Calculated properties

Formula	Space group	Method	Remark	Result
Si: silicon with 3 B added and 4 Si removed, in charge state −1, structure b9e1fb	-	PBEsol	-	energy referenced to the starting point -1.13 eV
Sr2MgBr6	P21/c	r²SCAN	-	computed minimum vertical gap between the valence and conduction bands 5.15 eV
magnesium-doped CuScO2 with a dopant concentration of 10^20.5 cm⁻³, annealed at 450 °C after growth at 450 °C, an anion share of 1, a copper share of 0.5 and a hydrogen partial pressure of 10^−0.5 bar	-	HSE06 with PBEsol spin-orbit and vibrational shifts	hydrogen from H2 or its compound with the anion, whichever gives it the lower chemical potential	E_A − E_V 0.256 eV
YNpMg2Ni8	R3m	r²SCAN	-	formation enthalpy -0.31 eV atom⁻¹
La2BiO4Cl	P4/mmm	r²SCAN	-	mean atomic volume 19.2 A^3/atom
SnClF	P4/nmm	r²SCAN	-	net spin moment 0.00 μ_B/atom
Sr2AlAsO6	Fm-3m	evGW0 from r2SCAN	-	E_g^dir (evGW₀) 4.58 eV
Et3SnNMe2 at 300 °C	-	B3LYP-D3(BJ) saddle energies with OrbMol vibrations in transition-state theory and a hole-coating simulation	-	log10 of the exposure required to coat the hole, in Pa·s 1.55